First-principles data

## NbHfC [P3m1]
DFT (LDA) results
enthalpy of formation: -0.60 eV/atom

## BaSr₃S₄ [P4/mmm]
DFT-r2SCAN results
enthalpy of formation: -2.44 eV/atom

## RbLaSe₂ [R3̄m]
DFT (LDA) results
enthalpy of formation: -1.80 eV/atom

## Y2CN2O2 [P-3m1]
SevenNet-0 (machine-learned potential) results
enthalpy of formation: -2.23 eV/atom

## PtZn2Cu [Cmmm]
DFT-PBEsol results
enthalpy of formation: -0.33 eV/atom

## Sn₃H₁₂GaN [R3m]
PET-MAD-S 1.6+D3(BJ) (machine-learned potential) results
enthalpy of formation: 0.24 eV/atom

## LaCuO₂ [Pmma]
DFT-PBEsol results
enthalpy of formation: -2.04 eV/atom

## Li₂Be₂PBi [P4mm]
PET-OMat-S (machine-learned potential) results
enthalpy of formation: -0.24 eV/atom

## Sr₂AuZn [R3m]
OFR2 results
enthalpy of formation: -0.47 eV/atom

## Al₄BNP₄ [R3m]
PET-OMat-S (machine-learned potential) results
enthalpy of formation: -0.46 eV/atom

## Y3AsS2 [P-3m1]
PET-OMat-S (machine-learned potential) results
enthalpy of formation: -1.89 eV/atom

## Ga₂AlB₂Sb₅ [R3m]
r2SCAN+rVV10 results
remark: doubtful: it includes the strain energy of another functional's geometry
enthalpy of formation: 0.17 eV/atom

## InGa₃P₂Sb₂ [Amm2]
DFT-HSE06 results
enthalpy of formation: -0.26 eV/atom

## YCuP₂ [I4̄m2]
DFT-PBEsol results
enthalpy of formation: -0.88 eV/atom

## Mo₄Al₃Pt [Cmm2]
DFT (LDA) results
remark: doubtful: it includes the strain energy of another functional's geometry
enthalpy of formation: -0.23 eV/atom

## ScAu₄Al [F4̄3m]
DFT-HSE06 results
enthalpy of formation: -0.26 eV/atom

## Pb6SiO8 [F-43m]
SOGGA11 results
remark: doubtful: it includes the strain energy of another functional's geometry
enthalpy of formation: -1.17 eV/atom

## D03 Cu₃Al
RPA@r2SCAN results
enthalpy of formation: -0.18 eV/atom
experiment: Cu3Al (phase not stated): formation enthalpy -16.8 kcal/mol (298 K)

## yttrium orthoaluminate [P6₃cm]
DFT-r2SCAN results
enthalpy of formation: -3.55 eV/atom
experiment: YAlO3 (perovskite, Pnma): formation enthalpy -1813.4 kJ/mol (298 K)

## PbB2SnO6 [R-3]
DFT-PBEsol results
enthalpy of formation: -2.02 eV/atom

## ScPS [P4/nmm]
PET-OMat-S (machine-learned potential) results
enthalpy of formation: -1.39 eV/atom

## LiNa₂SbSeS₃ [Cm]
DFT-r2SCAN results
enthalpy of formation: -0.92 eV/atom

## Pb₅ZnSe₂Te₄ [P3m1]
DFT-HSE06 results
enthalpy of formation: -0.37 eV/atom

## Mg₄Ga₄P₃N [I4mm]
BEEF-vdW results
enthalpy of formation: -0.31 eV/atom

## SnPt₂SSe₅ [P3m1]
optB88-vdW results
enthalpy of formation: -0.35 eV/atom

## BiSc₃Se₆ [Pm]
rVV10 results
enthalpy of formation: -1.31 eV/atom

## CaInAsO [P6₃mc]
MS-PBEl results
enthalpy of formation: -1.42 eV/atom

## W₃SnS₇Se [P3m1]
r2SCAN+D3(BJ) results
enthalpy of formation: -0.69 eV/atom

## SmIrPt [Imma]
DFT-r2SCAN results
enthalpy of formation: -0.88 eV/atom

## Ag₅Mg [R32]
DFT-r2SCAN results
enthalpy of formation: -0.08 eV/atom

## AuAlS₂ [P6₃/mmc]
RPA@r2SCAN results
enthalpy of formation: -0.96 eV/atom

## SrMgAl3 [I-4m2]
DFT-HSE06 results
remark: doubtful: it includes the strain energy of another functional's geometry
enthalpy of formation: -0.22 eV/atom